{"formula": "antipolar o-Hf₀.₅Zr₀.₅O₂ (011) film (Pbca, freestanding, 8 cation layers thick)", "case": "hkl relative to a 10.0 Å × 5.2 Å × 5.1 Å cell, alternating Hf and Zr cation planes, each surface covered with 6 H₂O per 73 Å² cell", "xc": "r2SCAN+rVV10", "remark": "not checked against measurements; some molecules are loosely bound and turn easily; sensitive to the arrangement of H", "avg. cation Bader charge, cation layer no. 1 from higher-vacuum-level surface [e]": 2.67, "avg. cation Bader charge, cation layer no. 2 from higher-vacuum-level surface [e]": 2.68, "avg. cation Bader charge, cation layer no. 3 from higher-vacuum-level surface [e]": 2.67, "avg. cation Bader charge, cation layer no. 4 from higher-vacuum-level surface [e]": 2.67, "avg. cation Bader charge, cation layer no. 5 from higher-vacuum-level surface [e]": 2.67, "avg. cation Bader charge, cation layer no. 6 from higher-vacuum-level surface [e]": 2.67}